Computed values

formula & space group & case & method & result \\
\hline
Zr4Au4Al3Ga & P-43m & - & DFT (r2SCAN) & formation energy -0.66 eV per atom \\
Pd$_3$As & P1 & As$_{\mathrm{Pd}}^{0}$ (14-fold site), supercell of 32 atoms & HSEsol & density of states within about 0.4 eV of the Fermi level 0.301 states/eV per atom \\